[DFT-r2SCAN] LiCu2Si (111) (Fm-3m, cubic), outermost layer Cu, subsurface Si: vacuum work function = 4.38 eV
[DFT-r2SCAN] LaNiPdSi2 (I-4m2), (001) surface, ending in half a plane of La over Si: vacuum work function = 2.26 eV
[DFT-r2SCAN] D019 Ni3In (10-10), outermost layer In, subsurface Ni: vacuum work function = 4.38 eV
[DFT-r2SCAN] Nb3Al2C (P4132), (111) surface, ending in 3 Al over 3 Nb: vacuum work function = 4.40 eV